Computed values

MoH2(EtCp)2 adsorbed on Mo(110) precovered with 9.1 NH per nm², surface cell area 1.75 nm² / RPBE//rev-vdW-DF2 (remark: the same calculation in rev-vdW-DF2 missed its lab check on clean surfaces; the layer rearranges into a higher form than its reference, and a lower one may exist; an adsorbate's ring lies on the surface, and has nearly left its metal; it may split as it lands; the layer has a lower arrangement that the search missed) / shift in adsorption energy vs. the clean surface (positive if weaker): 3.12 eV
chd adsorbed on Rh(111) precovered with 1.9 (Cp) per nm², 1.57 nm² cell, chd: 1,3-cyclohexadiene / RPBE//rev-vdW-DF2 (remark: the same calculation in rev-vdW-DF2 missed its lab check on clean surfaces; the clean surface's cell may differ in width) / shift in adsorption energy vs. the clean surface (positive if weaker): 0.58 eV